compound, space group, system, measured, theory, remark, result
hercynite (FeAl2O4), -, -, -, vdW-DF-C09, doubtful, DOS near EF (about ±0.4 eV) 0.396 states/eV per atom
tetragonal Fe2CuNi, P4/mmm, -, -, EAM (force field), -, mean atomic volume 11.6 Å3/atom
rhombohedral Mo6SbS8, R-3, "neutral S vacancy (next to 4 Mo), 30-atom cell", -, r2SCAN, -, DOS near EF (about ±0.4 eV) 0.422 states/eV per atom
theta-TaN (11-20), P-6m2, 5.9 Å film, "TaN (phase not stated): work function = 4.3 eV (film, approximate, gate metal)", rev-vdW-DF2, -, WF 4.59 eV